First-principles data

When ZnTeO$_4$ [P2/c, #13] is calculated with PBEsol (remark: doubtful), the hole conductivity effective mass (directional harmonic mean) is 1.687 m_0. When ordered In$_{0.25}$Ga$_{0.25}$Al$_{0.5}$Sb [P-42m, #111] is calculated with LDA (remark: doubtful: the gap is so narrow that the bands may be inverted), the hole conductivity effective mass (directional harmonic mean) is 0.069 m_0.